Calculated properties

- lithium manganese oxide in Imma, element: Li: r2SCAN+U E_b of the most loosely bound Li atom 4.04 eV, potential vs. Li metal for removing the least tightly bound Li atom 4.04 V, effective volume of the most weakly bound Li atom 3.2 Å3, ΔM_tot of the cell on removal of one Li atom -1 μB